[DFT-r2SCAN] CoNiW2P4 in P-3m1, no. 164, at 4.5 GPa: average volume per atom = 13 A^3/atom
[DFT-PBEsol] LiLa2FeO6 in R-3, no. 148 (remark: not the ground state): average volume per atom = 11 A^3/atom